First-principles data

crystal; system; functional; remark; decadic logarithm of the complexation constant at 25 °C
displacement of H2O from [Ga(C2H7NO)(H2O)4]³⁺ by C2H7NO to form [Ga(C2H7NO)(C2H8NO)(OH)(H2O)2]³⁺ in aqueous solution; ligand, in any protonation state: ethanolamine; PBE0-D3(BJ)/SMD//B3LYP-D4 with no outer waters; "the same calculation in ωB97M-V/SMD missed its lab check; the method's mean absolute error on like measurements is 8.8 log units"; 10.2